Task: estimate the rMS-RPBEl result for CoNiMn2 (P4/mmm).
Answer: net magnetic moment μ 2.27 Bohr magnetons per atom

Q: What does r²SCAN+D3(BJ) give for a sheet of VPtSe4 (C2/m) (1 layer)?
A: The net magnetic moment μ is 0.17 Bohr magnetons per atom.

Q: What does PBEsol give for a (010) film of Co1 Ir1 (~8 Å thick ({0001} of the parent hexagonal lattice), outermost Co replaced by Ru) (remark: doubtful)?
A: The net magnetic moment μ is 0.17 Bohr magnetons per atom.

Q: What does BEEF-vdW give for the (001) surface of NiFe (I41/amd) (12.4 Å film)?
A: The net magnetic moment μ is 1.73 Bohr magnetons per atom.

Task: estimate the r²SCAN result for the (110) surface of Cr2Rh3Zn (P4/mmm) (6.3 Å film).
Answer: net magnetic moment μ 1.03 Bohr magnetons per atom

Q: What does LDA+U give for Mn2 Ni1 O8 (#147)?
A: The net magnetic moment μ is 0.18 Bohr magnetons per atom.

Q: What does v2-sregTM give for Cr3 Mo3 P4 Zr1 (#187)?
A: The net magnetic moment μ is 0.29 Bohr magnetons per atom.

Task: estimate the PBEsol result for Ba1 Fe2 O14 Si4 Sr2 (#5).
Answer: net magnetic moment μ 0.35 Bohr magnetons per atom

Task: estimate the PBEsol result for Co1 Ni2 (#141).
Answer: net magnetic moment μ 1.00 Bohr magnetons per atom

Q: What does PBEsol give for Ag2 Co7 Cu1 (#38)?
A: The net magnetic moment μ is 1.12 Bohr magnetons per atom.

Q: What does r²SCAN give for Mn1 Pt2 Zn8 (#71) (remark: not the ground state)?
A: The net magnetic moment μ is 0.32 Bohr magnetons per atom.

Task: estimate the PBEsol result for the (10-10) surface of FeCo5 (P-62m) (11.1 Å film).
Answer: net magnetic moment μ 1.78 Bohr magnetons per atom